Ca2BiO2(AsO4) in Cmc21, no. 36 by r2SCAN → bulk modulus B0 71 GPa
3R-ZrCl2 in R3m by r2SCAN+rVV10 → bulk modulus B0 40 GPa
K2UZrO6 in Fm-3m, no. 225 by r2SCAN → bulk modulus B0 152 GPa
Zr3PSe3 in P21/m, no. 11 by r2SCAN → bulk modulus B0 73 GPa